With GGA-PBEsol, we obtain for Al8CoLu2 (space group P4/mmm, no. 123) (under 3 GPa) a relative volume variation of -2.880 %.

With PBE0@PBE, we obtain for Mg4O8SiSn (space group F-43m, no. 216) (biaxially strained by +3% in the (001) plane) a computed Eg^dir of 5.233 eV.

With PBE0@PBE, we obtain for O6Pb2SnZr (space group P4mm, no. 99) a computed Eg of 4.30 eV.

With PET-OMat-S (machine-learned potential), we obtain for Ge3Sn (space group P-4m2) a volume per atom of 27.0 A^3/atom.

With GGA-PBEsol, we obtain for AuInTe2 (space group I4/mcm) a DOS near EF (about ±0.4 eV) of 0.578 states/eV per atom.

With DFT-LDA, we obtain for NbAg (space group P63/mmc) a computed Eg of 0.00 eV.

With SCAN, we obtain for Bi3Ir (space group Im-3, no. 204) a DOS near EF (about ±0.4 eV) of 0.346 states/eV per atom.

Calculations on cubic BaTiO3 (space group Pm-3m) with DFT-LDA yield a formation energy per atom of -3.48 eV/atom. As measured, BaTiO3 (P4mm) has a formation enthalpy of -1659.8 kJ/mol (298 K).